AlGaIrZr [Cmc21] by DFT (r2SCAN) => density of states within about 0.4 eV of the Fermi level 0.447 states/eV per atom, energy of mixing from ZrIrGa2 and ZrIrAl2 in the Cmcm structure -3.003 meV/atom
In2Mg3Sn3 [P-1] by DFT (PBEsol) => density of states within about 0.4 eV of the Fermi level 0.415 states/eV per atom
L12 Fe3Ge, Co_{Ge}, 1 out of 8 by r²SCAN+rVV10 => density of states within about 0.4 eV of the Fermi level 0.526 states/eV per atom, spin polarisation near the Fermi level -19.09 %, largest spin moment on one atom 2.726 μB
C5Y4 [Pbam], Hf_{Y} (5-fold site), 1 out of 16 by DFT (LDA) (remark: doubtful: the cells may differ in a second way, such as a distortion that only some of them made, so their differences needn't come from the stated change) => density of states within about 0.4 eV of the Fermi level 0.318 states/eV per atom
Hf2SSe7Ti2 [P3m1], Sc_{Ti} (site 2 of 2), 12.5% Sc substitution by rVV10 (remark: doubtful: the average over energy may be far from the value at the Fermi level itself, and can even change the other way) => density of states within about 0.4 eV of the Fermi level 0.224 states/eV per atom
AuCuGe2La [I-4m2], V_{Cu} (q = 0), supercell of 25 atoms by vdW-DF-cx => density of states within about 0.4 eV of the Fermi level 0.320 states/eV per atom
Sc3Ir2Ga3 [P31m], Hf substituting for Sc, 1 in 9 by hybrid DFT (HSE06) => density of states within about 0.4 eV of the Fermi level 0.480 states/eV per atom
C40 Si2Ta by DFT (PBEsol) => density of states within about 0.4 eV of the Fermi level 0.301 states/eV per atom
MgPd9Ti2 [P4/mmm], V_{Ti} (q = 0), supercell of 48 atoms by DFT (PBEsol) => density of states within about 0.4 eV of the Fermi level 0.750 states/eV per atom
Mg4PtSi2 [R-3m], Ag_{Pt}, 1 out of 4 by hybrid DFT (HSE06) => density of states within about 0.4 eV of the Fermi level 0.277 states/eV per atom
Mo3Nb2 [R-3m], V_{Mo} (q = 0) (next to 2 Mo and 6 Nb), supercell of 35 atoms by hybrid DFT (HSE06) => density of states within about 0.4 eV of the Fermi level 0.519 states/eV per atom
C5Hf2Nb2V [R-3m], Ta_{Nb}, 1 out of 8 by r²SCAN+D3(BJ) (remark: doubtful: the cells may differ in a second way, such as a distortion that only some of them made, so their differences needn't come from the stated change) => density of states within about 0.4 eV of the Fermi level 0.263 states/eV per atom
PPbPt5 [P4/mmm] by TASK => density of states within about 0.4 eV of the Fermi level 0.334 states/eV per atom
NiAg8 [I4/mmm], Au substituting for Ag (next to 10 Ag and 2 Ni), 1 in 24 by WC => density of states within about 0.4 eV of the Fermi level 0.445 states/eV per atom
SSbTi2 [R3m], Sb_{i} (q = 0), supercell of 52 atoms by DFT (LDA) => density of states within about 0.4 eV of the Fermi level 0.764 states/eV per atom
CaIr2Nb2 [I4/mmm], Ca_{Ir} (q = 0), supercell of 25 atoms by DFT (r2SCAN) => density of states within about 0.4 eV of the Fermi level 0.649 states/eV per atom